First-principles data

formula  space group  theory  result
NaInS2  R-3m  DFT-r2SCAN  sodium phonon band centre 153 cm⁻¹; indium phonon band centre 118 cm⁻¹; sulfur phonon band centre 222 cm⁻¹
Lu2Hf2O7  C2/m  DFT-r2SCAN  lutetium phonon band centre 137 cm⁻¹; hafnium phonon band centre 177 cm⁻¹; oxygen phonon band centre 426 cm⁻¹
ZnScRhO4  No. 74  DFT-r2SCAN  zinc phonon band centre 181 cm⁻¹; scandium phonon band centre 277 cm⁻¹; rhodium phonon band centre 244 cm⁻¹; oxygen phonon band centre 469 cm⁻¹
ZnSnSbAs  No. 9  r2SCAN+rVV10  average phonon wavenumber 143 cm⁻¹; first-moment Debye temperature 274 K; width of the widest forbidden frequency range between phonon bands 13 cm⁻¹; ZPE 26.6 meV/atom; c_v at 298 K 0.250 kJ/(kg K)
Cs6OCl4  No. 167  r2SCAN+rVV10  cesium phonon band centre 60 cm⁻¹; oxygen phonon band centre 223 cm⁻¹; chlorine phonon band centre 107 cm⁻¹
Mo3S4  P-1  DFT-r2SCAN  molybdenum phonon band centre 201 cm⁻¹; sulfur phonon band centre 310 cm⁻¹
Ca2NbMoO6  No. 14  r2SCAN+U  calcium phonon band centre 205 cm⁻¹; niobium phonon band centre 256 cm⁻¹; molybdenum phonon band centre 235 cm⁻¹; oxygen phonon band centre 415 cm⁻¹
C12H8FeN10  No. 12  r2SCAN+rVV10  iron phonon band centre 329 cm⁻¹; carbon phonon band centre 835 cm⁻¹; nitrogen phonon band centre 671 cm⁻¹; hydrogen phonon band centre 1669 cm⁻¹
CdCN2 (cadmium cyanamide)  No. 166  DFT-r2SCAN  cadmium phonon band centre 116 cm⁻¹; carbon phonon band centre 846 cm⁻¹; nitrogen phonon band centre 561 cm⁻¹
Ag2ZnSnTe4  No. 82  r2SCAN+rVV10  silver phonon band centre 80 cm⁻¹; zinc phonon band centre 136 cm⁻¹; tin phonon band centre 129 cm⁻¹; tellurium phonon band centre 109 cm⁻¹
ScP5  No. 11  DFT-r2SCAN  scandium phonon band centre 196 cm⁻¹; phosphorus phonon band centre 305 cm⁻¹
RhAsO4  No. 109  DFT-r2SCAN  rhodium phonon band centre 277 cm⁻¹; arsenic phonon band centre 273 cm⁻¹; oxygen phonon band centre 499 cm⁻¹
YAg2F5  No. 62  DFT-r2SCAN  silver phonon band centre 82 cm⁻¹; yttrium phonon band centre 193 cm⁻¹; fluorine phonon band centre 246 cm⁻¹
AlGeSe  No. 166  r2SCAN+rVV10  aluminum phonon band centre 292 cm⁻¹; germanium phonon band centre 196 cm⁻¹; selenium phonon band centre 140 cm⁻¹
La6PtO12  No. 148  DFT-r2SCAN  average phonon wavenumber 276 cm⁻¹; first-moment Debye temperature 529 K; width of the widest forbidden frequency range between phonon bands 23 cm⁻¹; ZPE 51.3 meV/atom; c_v at 298 K 0.327 kJ/(kg K)
Sr2PbZrO6  No. 14  DFT-r2SCAN  strontium phonon band centre 130 cm⁻¹; lead phonon band centre 148 cm⁻¹; zirconium phonon band centre 229 cm⁻¹; oxygen phonon band centre 367 cm⁻¹
KPrTe2  No. 166  r2SCAN+rVV10  potassium phonon band centre 112 cm⁻¹; praseodymium phonon band centre 97 cm⁻¹; tellurium phonon band centre 92 cm⁻¹
Gd2S3-type yttrium(III) oxide  No. 62  DFT-r2SCAN  yttrium phonon band centre 194 cm⁻¹; oxygen phonon band centre 388 cm⁻¹
Al2O3 (aluminium oxide)  No. 12  DFT-r2SCAN  aluminum phonon band centre 449 cm⁻¹; oxygen phonon band centre 520 cm⁻¹
Ag2HgGeTeSe3  No. 8  r2SCAN+rVV10  average phonon wavenumber 117 cm⁻¹; first-moment Debye temperature 224 K; width of the widest forbidden frequency range between phonon bands 41 cm⁻¹; ZPE 21.7 meV/atom; c_v at 298 K 0.225 kJ/(kg K)
Nb2O3 (niobium sesquioxide)  No. 148  DFT-r2SCAN  average phonon wavenumber 359 cm⁻¹; first-moment Debye temperature 689 K; width of the widest forbidden frequency range between phonon bands 34 cm⁻¹; ZPE 66.8 meV/atom; c_v at 298 K 0.411 kJ/(kg K)
BaHf(PO4)2  No. 147  DFT-r2SCAN  barium phonon band centre 77 cm⁻¹; hafnium phonon band centre 162 cm⁻¹; phosphorus phonon band centre 654 cm⁻¹; oxygen phonon band centre 496 cm⁻¹
santarosaite (copper metaborate)  -  DFT-r2SCAN  copper phonon band centre 220 cm⁻¹; boron phonon band centre 858 cm⁻¹; oxygen phonon band centre 610 cm⁻¹
Sr2CaP4  No. 43  r2SCAN+rVV10  strontium phonon band centre 122 cm⁻¹; calcium phonon band centre 160 cm⁻¹; phosphorus phonon band centre 240 cm⁻¹
Cd3BeS4  I-42m  DFT-r2SCAN  cadmium phonon band centre 100 cm⁻¹; beryllium phonon band centre 448 cm⁻¹; sulfur phonon band centre 258 cm⁻¹
Sr4FeRuO8  Cmmm  r2SCAN+U  strontium phonon band centre 136 cm⁻¹; iron phonon band centre 256 cm⁻¹; ruthenium phonon band centre 274 cm⁻¹; oxygen phonon band centre 373 cm⁻¹
KGe3TaO9  No. 188  DFT-r2SCAN  potassium phonon band centre 86 cm⁻¹; germanium phonon band centre 304 cm⁻¹; tantalum phonon band centre 178 cm⁻¹; oxygen phonon band centre 471 cm⁻¹
TlEuMo2O8  No. 126  DFT-r2SCAN  thallium phonon band centre 36 cm⁻¹; europium phonon band centre 127 cm⁻¹; molybdenum phonon band centre 289 cm⁻¹; oxygen phonon band centre 419 cm⁻¹
niobium gallium carbide MAX phase  No. 194  DFT-r2SCAN  niobium phonon band centre 209 cm⁻¹; gallium phonon band centre 143 cm⁻¹; carbon phonon band centre 593 cm⁻¹
Zn2MnTa2O8  No. 15  r2SCAN+U  zinc phonon band centre 179 cm⁻¹; manganese phonon band centre 186 cm⁻¹; tantalum phonon band centre 176 cm⁻¹; oxygen phonon band centre 452 cm⁻¹
SrGaS3  No. 2  DFT-r2SCAN  strontium phonon band centre 100 cm⁻¹; gallium phonon band centre 182 cm⁻¹; sulfur phonon band centre 232 cm⁻¹
Cs2NaVO4  No. 11  DFT-r2SCAN  cesium phonon band centre 65 cm⁻¹; sodium phonon band centre 200 cm⁻¹; vanadium phonon band centre 415 cm⁻¹; oxygen phonon band centre 383 cm⁻¹